Simulation summary

IrCl(CO)₃ on the Si-terminated IrSi(011) surface (axes b < a < c) with a precoverage of 7.6 Cl per nm², 1.57 nm² cell | r2SCAN+rVV10//rev-vdW-DF2 (remark: the same calculation in rev-vdW-DF2 missed its lab check on clean surfaces; a bond is so stretched that an adsorbate may be little more than its pieces; the layer rearranges into a higher form than its reference, and a lower one may exist; an adsorbed state may be short-lived; it may split as it lands) | adsorption energy (negative if bound) -1.00 eV | change in adsorption energy from the clean surface (positive if weaker) 2.44 eV
ZrCl4 adsorbed on α-cristobalite SiO2(101) with 4.9 Si-H per nm², coverage 0.61 per nm², intact | RPBE-D3//r2SCAN+rVV10 (remark: not checked against measurements) | adsorption energy (negative if bound) -0.30 eV
chd adsorbed on Ru(0001) precovered with 1.9 chd per nm², 1.59 nm² cell, chd: 1,3-cyclohexadiene | RPBE//rev-vdW-DF2 (remark: the same calculation in rev-vdW-DF2 missed its lab check on clean surfaces) | adsorption energy (negative if bound) 0.11 eV
diethylzinc on bare InAs(110), coverage 0.64 per nm², intact | r2SCAN+rVV10 (remark: this method missed its lab check) | adsorption energy (negative if bound) -1.01 eV